DFT results

According to r2SCAN, a (110)-oriented tetragonal Sc2CoIn surface in P4/mmm (film thickness 8.9 Å) has a workfunction of 3.95 eV.
At the PBEsol level, a (100)-oriented monoclinic Nb2W2Mo3 surface in C2/m (film thickness 5.0 Å) shows a workfunction of 4.09 eV.
According to r²SCAN+rVV10, the (100) surface of Si2C in I-4m2 (9.7 Å film) (remark: doubtful: the k-mesh, or the interpolation on it, may be too coarse) has a workfunction of 4.63 eV.
At the r2SCAN level, a (110)-oriented tetragonal Ca3Pd2Au surface in P4/mmm (film thickness 7.4 Å) shows a workfunction of 3.13 eV.
According to MS1, a (110)-oriented tetragonal Hf4IrAu surface in P4/mmm (film thickness 4.6 Å) has a workfunction of 3.93 eV.
According to AM05, a (110)-oriented tetragonal Sc4PtIn3 surface in P4/mmm (film thickness 6.8 Å) has a workfunction of 3.34 eV.
According to r2SCAN, a (101)-oriented tetragonal V5Se4 surface in I4/m (film thickness 6.2 Å) has a workfunction of 4.01 eV.
At the HSE12s+SOC level, a film with its surfaces parallel to the (010) planes of TiMo3 (approximately 9 Å thick, {110} in cubic notation, with niobium replacing the outermost titanium) shows a workfunction of 4.59 eV.
At the EV93 level, a (11-20)-oriented hexagonal Ru3Ni surface in P-6m2 (film thickness 8.0 Å) shows a workfunction of 3.84 eV.
According to PBEsol, a (100)-oriented monoclinic V2GeO6 surface in C2/m (film thickness 6.9 Å) has a workfunction of 5.57 eV.
At the r2SCAN level, a (10-10)-oriented rhombohedral BaLaTe2 surface in R-3m (film thickness 5.4 Å) shows a workfunction of 2.91 eV.
At the HSE06 level, a (10-10)-oriented hexagonal Zr6PdSe2 surface in P-62m (film thickness 6.4 Å) shows a workfunction of 3.67 eV.
At the TASK level, a (101)-oriented tetragonal NiAu4 surface in I4/m (film thickness 10.0 Å) shows a workfunction of 4.75 eV.
According to r²SCAN+rVV10+SOC, the (100) surface of MgPdGa in Pnma (5.8 Å film) has a workfunction of 3.71 eV.
At the HISS level, the (100) surface of Zr3Ga5 in Cmcm (8.8 Å film) shows a workfunction of 3.97 eV.
According to r2SCAN, a film with its surfaces parallel to the (111) planes of TiRh3 (t ≈ 13 Å, outermost Rh atoms replaced with Co) (remark: doubtful) has a workfunction of 4.75 eV.
At the LDA level, a (110) film of RuB2 (about 7 Å thick, with C for the outermost B) shows a workfunction of 5.71 eV.
At the HSE06 level, the (100) surface of MgCuZn2Se4 in I-42m (8.4 Å film) shows a workfunction of 3.67 eV.
According to HSE06, the (11-20) surface of W4Mo3 in R3m (11.1 Å film) has a workfunction of 4.71 eV.
According to r2SCAN, a film with its surfaces parallel to the (110) planes of MgTiCuIn (t ≈ 11 Å, outermost In atoms replaced with Ga) (remark: doubtful) has a workfunction of 3.92 eV.
According to LDA, a film with its surfaces parallel to the (111) planes of Cu3Sn (thickness t ≈ 9 Å) has a workfunction of 4.78 eV.
According to HSE06, a (001)-oriented monoclinic SrRh2As2 surface in P2_1/c (film thickness 16.7 Å) has a workfunction of 4.29 eV.
According to HSE06, a (10-10)-oriented hexagonal Mg3Y3Ir2Au surface in P-62m (film thickness 12.7 Å) has a workfunction of 2.88 eV.
At the PBEsol level, a (001)-oriented orthorhombic ZrIr2Si surface in Cmcm (film thickness 6.9 Å) shows a workfunction of 4.72 eV.